Computed values

Calculations on BaPbZr2O6 in Pmm2 (-0.8% uniaxial strain along [001]) with LAK yield an effective mass of electrons of 0.72 mₑ. With DFT-PBEsol, we obtain for PbSi2CGe2 in P3m1, no. 156 (on the lattice of SnSi2CGe2) an average DOS within approximately ±0.2 eV of the Fermi level of 0.276 states/eV per atom.